Simulation summary

formula	symmetry	case	method	remark	result
rutile VO2	P42/mnm	S substituting for O, 1 in 16	r²SCAN	-	DOS within ~0.4 eV of E_F 0.228 states/eV per atom; spin polarization near the Fermi level 98.78 %; total spin magnetic moment of the cell 8 μ_B; maximum local spin moment 1.124 μ_B
SnGeSi6	Pmm2	neutral Sn vacancy, 32-atom cell, from the pure elements	HSE06	doubtful: it includes the strain energy of another functional's geometry	ΔE_f 2.98 eV
Fe4Co3Pd	I4/mmm	-	PET-OMat-S (machine-learned potential)	-	cell volume per atom 12.2 Å3/atom
tetragonal Sc2AuAg3	P4mm, #99	point defect W_Sc (next to 9 Ag and 1 Au), 1 in 8	optB88-vdW	doubtful: it includes the strain energy of another functional's geometry	ΔE_sub 3.72 eV
tetragonal ordered AlP0.2Sb0.8	I-4, #82	neutral point defect Va_Al (next to 4 Sb), 40-atom cell, from the pure elements	r²SCAN	doubtful	ΔE_f 3.13 eV
ScOF	P41212	Cl substituting for O, 25% Cl	BEEF-vdW	-	total spin magnetic moment of the cell 1 μ_B; maximum local spin moment 0.294 μ_B
orthorhombic In2NP	Pmm2, #25	neutral point defect Va_In (next to 4 P), 24-atom cell	PBE0	doubtful	computed HOMO-LUMO gap 0.000 eV; total spin magnetic moment of the cell 0.000 μ_B; maximum local spin moment 0.000 μ_B
orthorhombic ZrCoZn4	Pmma, #51	neutral point defect Va_Zn (next to 2 Co), 24-atom cell	PBEsol	-	DOS within ~0.4 eV of E_F 0.595 states/eV per atom